Compound & System & Functional & Remark & Result \\
\hline
Si(100) (2×1) surface with two H per dimer, one on each dimer atom & reaction Si-H* + SiH3(NiPr2) → Si-SiH3* + HNiPr2 (ligand exchange on a hydrogen-ended surface), 1.18 nm² cell & r2SCAN+rVV10 & not checked against measurements & activation barrier (from the adsorbed state) 0.97 eV; transition-state energy (relative to the separated reactants) 0.54 eV; reverse barrier (from the adsorbed products) 0.83 eV; overall barrier (largest rise from any state to a later one, desorption included) 0.97 eV \\
α-quartz SiO$_2$(0001) with 9.7 Q2 silanols (OH groups) per nm² & etch step (*O)2SiF(OH) + HCl(g) → (*O)SiClF(OH) + *OH (HCl breaking the Si-O back bond), 1.44 nm² cell & ωB97M-V//r2SCAN+rVV10 with a CCSD(T) cluster correction & r2SCAN+rVV10 missed its lab check on barriers; a higher saddle may lie on the way; the saddle covers only part of the step & activation barrier (from the adsorbed state) 1.83 eV; transition-state energy (relative to the separated reactants) 1.62 eV; reverse barrier 0.76 eV; overall barrier (largest rise from any state to a later one) 1.83 eV \\